Q: What does DD-RSH-CAM give for the point defect F_O in ζ-diniobium pentoxide (8f site, 2-fold Nb coordination, ⟨d⟩ = 1.94 Å)?
A: The nearest-neighbour F–Nb distance, charge state +1 is 1.98 Å, the displacement of F from the lattice site in charge state +1 is 0.05 Å, the nearest-neighbour F–Nb distance, charge state 0 is 2.04 Å and the displacement of F from the lattice site in charge state 0 is 0.13 Å.